Computed values

initially bare Ag(111), after adsorbing 13.9 H per nm², 0.86 nm² cell / r2SCAN+rVV10 (remark: from a provisional projection) / mean ICOHP of the intact Ag–Ag back bonds before modification, for surface Ag bonded to 3 H of the added atoms -0.62 eV / final-state average ICOHP of the unbroken back bonds to Ag of surface Ag atoms having 3 added H neighbours -0.50 eV